First-principles data

RbLi₂F₃(100) surface (Immm), 3.8 Å slab by HSE => calculated lowest direct bandgap 7.457 eV
CdZn₂O₃(100) surface (I4̄m2), 6.6 Å slab by HISS => calculated lowest direct bandgap 2.893 eV
BaMg₂As₂ (I4/mmm) by HISS+SOC => calculated lowest direct bandgap 1.869 eV
CdHg₃ZnTe₅(100) surface (Imm2), 9.1 Å slab by HSE => calculated lowest direct bandgap 1.450 eV
MgCd₄O₅(001) surface (I4/m), 9.2 Å slab by HSE => calculated lowest direct bandgap 1.898 eV
Ge₃SeTe₂ (P3m1) by GW (G0W0@r2SCAN) => calculated lowest direct bandgap 0.846 eV
PtPdSe4 (C2/m), sheet, 1 layer by optB86b-vdW => calculated lowest direct bandgap 0.976 eV
Cd₄S₃Te(112̄0) surface (R3m), 4.2 Å slab by HISS+SOC => calculated lowest direct bandgap 3.285 eV
YAgS₂(112̄0) surface (P3m1), 8.0 Å slab by vdW-DF3-opt1 => calculated lowest direct bandgap 2.291 eV
Cs₂TlCl₅(100) surface (I4mm), 7.7 Å slab by HISS+SOC => calculated lowest direct bandgap 4.309 eV
CsTlTe (P3m1) by HSE => calculated lowest direct bandgap 2.280 eV, hole effective mass (harmonic mean over directions) 1.036 m_e
CsZnI₃(001) surface (C2/m), 12.3 Å slab by HSEsol => calculated lowest direct bandgap 4.403 eV
AgCdGaTe₃(010) surface (Cm), 8.9 Å slab by WC => calculated lowest direct bandgap 1.401 eV
InGaAl₂P₄(100) surface (I4̄2m), 5.6 Å slab by HSE12 => calculated lowest direct bandgap 1.990 eV
Cd₂Zn₃S₄Se(100) surface (Imm2), 3.9 Å slab by HISS => calculated lowest direct bandgap 3.732 eV
Ga4BAs4Sb (R3m), (11-20) surface, 7.9 Å film by GGA-PBEsol => calculated lowest direct bandgap 1.080 eV
SrAlSiH(112̄0) surface (P3m1), 4.2 Å slab by GW (G0W0@r2SCAN) => calculated lowest direct bandgap 2.374 eV
Rb₂Se₅ (C2/m) by HSE => calculated lowest direct bandgap 1.855 eV, hole effective mass (harmonic mean over directions) 0.571 m_e
RbBaBr3 (Pmmn) by vdW-DF3-opt2 => calculated lowest direct bandgap 3.912 eV
NaAcPo₂(112̄0) surface (R3̄m), 9.6 Å slab by HSE03 => calculated lowest direct bandgap 1.816 eV
CdHgS₂(010) surface (Pmc2₁), 7.2 Å slab by WC => calculated lowest direct bandgap 1.051 eV
Ga₃Al₂As₃Sb₂(010) surface (Cm), 8.3 Å slab by HSE => calculated lowest direct bandgap 1.659 eV
Cd₄HgS₄Se (Imm2) by GGA-PBEsol => calculated lowest direct bandgap 0.419 eV
Ca3W2N6 (I4/mmm), (101) surface, 7.6 Å film by HSE => calculated lowest direct bandgap 1.753 eV